Calculated properties

Compound, Symmetry, System, Functional, Remark, Electronic density of states near the Fermi level (within about 0.4 eV) [states/eV per atom]
Zr4CuNi, #97, -, r2SCAN+rVV10, -, 1.085
WP2, #12, "substitutional Sc impurity at the W site (Sc_W), x_Sc = 8.33%", GGA-PBEsol, "doubtful: the average over energy may be far from the value at the Fermi level itself, and can even change the other way", 0.315